[DD-r2SCAN] C-type yttrium oxide, nitrogen-hydrogen pair (N_O–H_i), ground-state structure at each charge state q (remark: the pair may not be bound; the supercell may bias an open shell's anisotropy; not checked against measurements): minimum eigenvalue of the elastic dipole tensor P(q = +3), electron chemical potential at the VBM (positive for a defect that expands the host) = 4.2 eV, elastic dipole tensor, middle principal component, q = +3, E_F at VBM, positive if the defect expands the lattice = 9.4 eV, maximum eigenvalue of the elastic dipole tensor P_ij for q = +3 and E_F = E_VBM (positive = expansive) = 14.6 eV
[DD-r2SCAN] wurtzite GaN (P63mc), F on N's site next to interstitial H, in its lowest form at each charge (remark: not checked against measurements): minimum eigenvalue of the elastic dipole tensor P(q = +1), electron chemical potential at the VBM (positive for a defect that expands the host) = 7.3 eV, elastic dipole tensor, middle principal component, q = +1, E_F at VBM, positive if the defect expands the lattice = 9.8 eV, maximum eigenvalue of the elastic dipole tensor P_ij for q = +1 and E_F = E_VBM (positive = expansive) = 17.3 eV
[DD-r2SCAN] ordered Hf0.5Zr0.5O2 (Pc), titanium-hydrogen pair (Ti_Hf–H_i), ordered alloy, ground-state structure in each charge state (remark: the supercell may bias an open shell's anisotropy; not checked against measurements): minimum eigenvalue of the elastic dipole tensor P(q = -2), electron chemical potential at the VBM (positive for a defect that expands the host) = -4.0 eV, elastic dipole tensor, middle principal component, q = -2, E_F at VBM, positive if the defect expands the lattice = 6.7 eV, maximum eigenvalue of the elastic dipole tensor P_ij for q = -2 and E_F = E_VBM (positive = expansive) = 10.6 eV
[DFT (r2SCAN)] hafnon (hafnium silicate), hafnium-site tin, ground-state structure at each charge state q (remark: not checked against measurements): minimum eigenvalue of the elastic dipole tensor P(q = -2), electron chemical potential at the VBM (positive for a defect that expands the host) = 26.5 eV, elastic dipole tensor, middle principal component, q = -2, E_F at VBM, positive if the defect expands the lattice = 26.5 eV, maximum eigenvalue of the elastic dipole tensor P_ij for q = -2 and E_F = E_VBM (positive = expansive) = 29.3 eV
[DD-r2SCAN] CuAu-type In0.5Ga0.5As, gallium antisite on the arsenic site, ordered alloy, ground-state structure in each charge state (remark: not checked against measurements): minimum eigenvalue of the elastic dipole tensor P(q = -1), electron chemical potential at the VBM (positive for a defect that expands the host) = -4.1 eV, elastic dipole tensor, middle principal component, q = -1, E_F at VBM, positive if the defect expands the lattice = 3.1 eV, maximum eigenvalue of the elastic dipole tensor P_ij for q = -1 and E_F = E_VBM (positive = expansive) = 5.3 eV
[DFT (r2SCAN)] wurtzite aluminum nitride, aluminum-site silicon, ground-state structure at each charge state q (remark: not checked against measurements): minimum eigenvalue of the elastic dipole tensor P(q = -1), electron chemical potential at the VBM (positive for a defect that expands the host) = 1.0 eV, elastic dipole tensor, middle principal component, q = -1, E_F at VBM, positive if the defect expands the lattice = 3.7 eV, maximum eigenvalue of the elastic dipole tensor P_ij for q = -1 and E_F = E_VBM (positive = expansive) = 8.8 eV
[hybrid DFT (HSE06)] low quartz (silica), boron at an interstitial site, lowest-energy structure on the migration pathway (remark: a rival form or path lies close; not checked against measurements): minimum eigenvalue of the elastic dipole tensor P(q = +3), electron chemical potential at the VBM (positive for a defect that expands the host) = -3.1 eV, elastic dipole tensor, middle principal component, q = +3, E_F at VBM, positive if the defect expands the lattice = -2.4 eV, maximum eigenvalue of the elastic dipole tensor P_ij for q = +3 and E_F = E_VBM (positive = expansive) = -1.7 eV
[HSEsol] bixbyite indium oxide, fluorine-hydrogen pair (F_i–H_i), ground-state structure at each charge state q (remark: the supercell may bias an open shell's anisotropy; not checked against measurements): minimum eigenvalue of the elastic dipole tensor P(q = +1), electron chemical potential at the VBM (positive for a defect that expands the host) = 5.8 eV, elastic dipole tensor, middle principal component, q = +1, E_F at VBM, positive if the defect expands the lattice = 13.3 eV, maximum eigenvalue of the elastic dipole tensor P_ij for q = +1 and E_F = E_VBM (positive = expansive) = 15.6 eV
[DFT (PBEsol)] MnP-type nickel monosilicide, silicon-site boron (remark: not checked against measurements): lowest eigenvalue of the elastic dipole tensor (positive for lattice expansion) = -10.5 eV, P_2, elastic dipole tensor eigenvalue with P_1 ≤ P_2 ≤ P_3 (positive for expansion) = -8.2 eV, largest principal value of the elastic dipole tensor (positive for lattice expansion) = -5.0 eV
[DFT (PBEsol)] IGZO (P2/m), sulfur at an interstitial site, cation-ordered structure, lowest-energy configuration along the migration path (remark: a rival form or path lies close; not checked against measurements): minimum eigenvalue of the elastic dipole tensor P(q = +2), electron chemical potential at the VBM (positive for a defect that expands the host) = 15.5 eV, elastic dipole tensor, middle principal component, q = +2, E_F at VBM, positive if the defect expands the lattice = 21.8 eV, maximum eigenvalue of the elastic dipole tensor P_ij for q = +2 and E_F = E_VBM (positive = expansive) = 29.6 eV
[DD-r2SCAN] 4H-silicon carbide, silicon-site arsenic, ground-state structure at each charge state q (remark: not checked against measurements): minimum eigenvalue of the elastic dipole tensor P(q = +1), electron chemical potential at the VBM (positive for a defect that expands the host) = 0.1 eV, elastic dipole tensor, middle principal component, q = +1, E_F at VBM, positive if the defect expands the lattice = 4.1 eV, maximum eigenvalue of the elastic dipole tensor P_ij for q = +1 and E_F = E_VBM (positive = expansive) = 4.1 eV
[DFT (PBEsol)] B20 CoSi (P213), Ge on Si's site (remark: a doubtful electronic state; not checked against measurements): lowest eigenvalue of the elastic dipole tensor (positive for lattice expansion) = 3.7 eV, P_2, elastic dipole tensor eigenvalue with P_1 ≤ P_2 ≤ P_3 (positive for expansion) = 3.7 eV, largest principal value of the elastic dipole tensor (positive for lattice expansion) = 4.6 eV
[HSEsol] beta-gallium oxide (C2/m), gallium-site zinc, ground-state structure at each charge state q (remark: the supercell may bias an open shell's anisotropy; not checked against measurements): minimum eigenvalue of the elastic dipole tensor P(q = +1), electron chemical potential at the VBM (positive for a defect that expands the host) = -0.1 eV, elastic dipole tensor, middle principal component, q = +1, E_F at VBM, positive if the defect expands the lattice = 6.2 eV, maximum eigenvalue of the elastic dipole tensor P_ij for q = +1 and E_F = E_VBM (positive = expansive) = 11.5 eV
[DFT (r2SCAN)] m-zirconia, magnesium-hydrogen pair (Mg_Zr–H_i), ground-state structure at each charge state q (remark: not checked against measurements): minimum eigenvalue of the elastic dipole tensor P(q = -1), electron chemical potential at the VBM (positive for a defect that expands the host) = -3.5 eV, elastic dipole tensor, middle principal component, q = -1, E_F at VBM, positive if the defect expands the lattice = -0.5 eV, maximum eigenvalue of the elastic dipole tensor P_ij for q = -1 and E_F = E_VBM (positive = expansive) = 4.7 eV
[DD-r2SCAN] baddeleyite-type hafnium oxide, tungsten-vacancy pair (W_Hf–V_O), ground-state structure at each charge state q (remark: the supercell may bias an open shell's anisotropy; not checked against measurements): minimum eigenvalue of the elastic dipole tensor P(q = -1), electron chemical potential at the VBM (positive for a defect that expands the host) = -6.2 eV, elastic dipole tensor, middle principal component, q = -1, E_F at VBM, positive if the defect expands the lattice = 0.4 eV, maximum eigenvalue of the elastic dipole tensor P_ij for q = -1 and E_F = E_VBM (positive = expansive) = 5.0 eV
[RPBE] θ-copper dialuminide (I4/mcm), aluminum-site titanium (remark: not checked against measurements): lowest eigenvalue of the elastic dipole tensor (positive for lattice expansion) = -1.6 eV, P_2, elastic dipole tensor eigenvalue with P_1 ≤ P_2 ≤ P_3 (positive for expansion) = 0.0 eV, largest principal value of the elastic dipole tensor (positive for lattice expansion) = 0.8 eV
[DFT (r2SCAN)] c-boron nitride, hydrogen at an interstitial site, lowest-energy structure on the migration pathway (remark: not checked against measurements): minimum eigenvalue of the elastic dipole tensor P(q = +1), electron chemical potential at the VBM (positive for a defect that expands the host) = 3.5 eV, elastic dipole tensor, middle principal component, q = +1, E_F at VBM, positive if the defect expands the lattice = 5.4 eV, maximum eigenvalue of the elastic dipole tensor P_ij for q = +1 and E_F = E_VBM (positive = expansive) = 22.1 eV
[hybrid DFT (HSE06)] B4 zinc oxide, tin at an interstitial site, lowest-energy structure on the migration pathway (remark: a rival form or path lies close; not checked against measurements): minimum eigenvalue of the elastic dipole tensor P(q = +2), electron chemical potential at the VBM (positive for a defect that expands the host) = 23.2 eV, elastic dipole tensor, middle principal component, q = +2, E_F at VBM, positive if the defect expands the lattice = 25.1 eV, maximum eigenvalue of the elastic dipole tensor P_ij for q = +2 and E_F = E_VBM (positive = expansive) = 29.1 eV
[hybrid DFT (HSE06)] sinoite (disilicon dinitride oxide), oxygen-site vacancy, ground-state structure at each charge state q (remark: not checked against measurements): lowest principal value of the force dipole tensor at defect charge q = 0 (positive when it dilates the crystal) = -18.4 eV, P_2 (q = 0), elastic dipole tensor eigenvalue with P_1 ≤ P_2 ≤ P_3 (positive for expansion) = -5.9 eV, maximum eigenvalue of the elastic dipole tensor P_ij for q = 0 (positive = expansive) = -3.4 eV
[DFT (r2SCAN)] fluorite-type CoSi2 (Fm-3m), Nb on Co's site next to a vacancy of Co, in the lowest form on its migration path (remark: a rival form or path lies close; not checked against measurements): lowest eigenvalue of the elastic dipole tensor (positive for lattice expansion) = 8.8 eV, P_2, elastic dipole tensor eigenvalue with P_1 ≤ P_2 ≤ P_3 (positive for expansion) = 14.1 eV, largest principal value of the elastic dipole tensor (positive for lattice expansion) = 14.2 eV
[hybrid DFT (HSE06)] rock-salt magnesium oxide, vacancy-hydrogen pair (V_Mg–H_i), ground-state structure at each charge state q (remark: the supercell may bias an open shell's anisotropy; not checked against measurements): minimum eigenvalue of the elastic dipole tensor P(q = +1), electron chemical potential at the VBM (positive for a defect that expands the host) = 0.8 eV, elastic dipole tensor, middle principal component, q = +1, E_F at VBM, positive if the defect expands the lattice = 4.0 eV, maximum eigenvalue of the elastic dipole tensor P_ij for q = +1 and E_F = E_VBM (positive = expansive) = 4.4 eV
[DD-r2SCAN] hexagonal lanthanum oxide (P-3m1), gallium at an interstitial site, lowest-energy structure on the migration pathway (remark: a rival form or path lies close; not checked against measurements): minimum eigenvalue of the elastic dipole tensor P(q = +1), electron chemical potential at the VBM (positive for a defect that expands the host) = 8.7 eV, elastic dipole tensor, middle principal component, q = +1, E_F at VBM, positive if the defect expands the lattice = 9.1 eV, maximum eigenvalue of the elastic dipole tensor P_ij for q = +1 and E_F = E_VBM (positive = expansive) = 17.9 eV
[hybrid DFT (HSE06)] diamond-cubic germanium (Fd-3m), antimony at an interstitial site, lowest-energy structure on the migration pathway (remark: a rival form or path lies close; the same calculation in r2SCAN missed its lab check): minimum eigenvalue of the elastic dipole tensor P(q = +1), electron chemical potential at the VBM (positive for a defect that expands the host) = 13.4 eV, elastic dipole tensor, middle principal component, q = +1, E_F at VBM, positive if the defect expands the lattice = 14.9 eV, maximum eigenvalue of the elastic dipole tensor P_ij for q = +1 and E_F = E_VBM (positive = expansive) = 18.6 eV
[hybrid DFT (HSE06)] carbon (Fd-3m), arsenic on a lattice site, ground-state structure at each charge state q: lowest principal value of the force dipole tensor at defect charge q = 0 (positive when it dilates the crystal) = 25.8 eV, P_2 (q = 0), elastic dipole tensor eigenvalue with P_1 ≤ P_2 ≤ P_3 (positive for expansion) = 38.1 eV, maximum eigenvalue of the elastic dipole tensor P_ij for q = 0 (positive = expansive) = 38.1 eV